DFT results

ZrTi$_2$Fe$_3$ in P4/mmm, no. 123 by HLE17 (remark: doubtful) → DOS within ~0.4 eV of E$_F$ 0.613 states/eV per atom
CaCuPtGe$_2$ in I$\bar{4}$m2, no. 119, neutral antisite Pt on the Ge sublattice, periodic cell with 25 atoms by rev-vdW-DF2 → DOS within ~0.4 eV of E$_F$ 0.438 states/eV per atom